Task: estimate the DFT-r2SCAN result for BaZn(CO3)2 [P63/m].
Answer: calculated Eg (direct) 4.58 eV

Q: What does r2SCAN+rVV10 give for Cs₃W₂I₉ [R3m, no. 160]?
A: The volumetric mass density is 5.50 g cm⁻³ and the cohesive energy Ec is 3.11 eV/atom.

Q: What does DFT-HSE06 give for CsTlHfO₃ [P4/nmm, no. 129]?
A: The calculated energy band gap is 3.5 eV.

Task: estimate the DFT-r2SCAN result for Tb2MgS4 [Pbam] (remark: 4f moments left out).
Answer: net magnetic moment μ 0.0 μB/atom